[ωB97M-V//ωB97X-D3(BJ)] exchange reaction SiCl(CH₃)₃(g) + Si₂H₆(g) → SiH(CH₃)₃(g) + SiH₃SiH₂Cl(g): Eckart tunnelling factor κ at 100 °C for the highest TS = 1, Eckart tunnelling factor κ at 200 °C for the highest TS = 1, Eckart tunnelling factor κ at 300 °C for the highest TS = 1, Eckart tunnelling factor κ at 400 °C for the highest TS = 1
[ωB97M-V//ωB97X-D3(BJ)] gas-phase reaction NH3 + Si(CH3)(OSiH3)3 → CH4 + Si(NH2)(OSiH3)3, second reactant: a molecular model of a methyl; surface modeled: a low-k organosilicate: Eckart tunnelling factor κ at 100 °C for the highest TS = 4, Eckart tunnelling factor κ at 200 °C for the highest TS = 2.2, Eckart tunnelling factor κ at 300 °C for the highest TS = 1.6, Eckart tunnelling factor κ at 400 °C for the highest TS = 1.4
[ωB97M-V//ωB97X-D3(BJ)] protonolysis reaction Al(CH₃)₃(g) + N₂H₄(g) → Al(NH₂NH)(CH₃)₂(g) + CH₄(g): Eckart tunnelling factor κ at 100 °C for the highest TS = 3.6, Eckart tunnelling factor κ at 200 °C for the highest TS = 2.2, Eckart tunnelling factor κ at 300 °C for the highest TS = 1.7, Eckart tunnelling factor κ at 400 °C for the highest TS = 1.5
[ωB97M-V//ωB97X-D3(BJ)] protolytic ligand substitution of NbCl₅(g) with CH₃CH(CH₃)OH(g) that produces Nb(CH₃CH(CH₃)O)Cl₄(g) and releases HCl(g): Eckart tunnelling factor κ at 100 °C for the highest TS = 1, Eckart tunnelling factor κ at 200 °C for the highest TS = 1, Eckart tunnelling factor κ at 300 °C for the highest TS = 1, Eckart tunnelling factor κ at 400 °C for the highest TS = 1
[ωB97M-V//ωB97X-D3(BJ)] Ti(N(CH₃)₂)3(SiH₃) + SiH₃N(CH₃)₂ product channel of the gas-phase Ti(N(CH₃)₂)4 + Si₂H₆ reaction: Eckart tunnelling factor κ at 100 °C for the highest TS = 1, Eckart tunnelling factor κ at 200 °C for the highest TS = 1, Eckart tunnelling factor κ at 300 °C for the highest TS = 1, Eckart tunnelling factor κ at 400 °C for the highest TS = 1
[ωB97M-V//ωB97X-D3(BJ)] gas-phase ligand exchange between AlH(CH₃)₂ and SiH₃N(CH₃)₂ to form AlH(N(CH₃)₂)(CH₃) and SiH₃CH₃: Eckart tunnelling factor κ at 100 °C for the highest TS = 1.1, Eckart tunnelling factor κ at 200 °C for the highest TS = 1, Eckart tunnelling factor κ at 300 °C for the highest TS = 1, Eckart tunnelling factor κ at 400 °C for the highest TS = 1
[ωB97M-V//ωB97X-D3(BJ)] H + HfCl₄ → HCl + HfCl₃ (abstraction, gas phase): Eckart tunnelling factor κ at 100 °C for the highest TS = 1.1, Eckart tunnelling factor κ at 200 °C for the highest TS = 1.1, Eckart tunnelling factor κ at 300 °C for the highest TS = 1, Eckart tunnelling factor κ at 400 °C for the highest TS = 1
[ωB97M-V//ωB97X-D3(BJ)] gas-phase ligand exchange WH2Cp2 + Al(CH3)2Cl → WHCp2Cl + AlH(CH3)2: Eckart tunnelling factor κ at 100 °C for the highest TS = 1, Eckart tunnelling factor κ at 200 °C for the highest TS = 1, Eckart tunnelling factor κ at 300 °C for the highest TS = 1, Eckart tunnelling factor κ at 400 °C for the highest TS = 1